Calculated properties

crystal & symmetry & functional & mean atomic volume [Å^3/atom] \\
\hline
Al$_2$Ga$_2$AsP$_3$ & Fmm2, #42 & PET-OMat-S (machine-learned potential) & 22 \\
melilite-type ZnBa$_2$Ge$_2$O$_7$ & - & rigid-ion Morse (force field) & 17 \\
Ni$_2$Cd$_4$O$_7$ & Cmce, #64 & PBE+U & 12 \\
Nb3AlC2 & P63/mmc & PET-OMAD-S (machine-learned potential) & 13 \\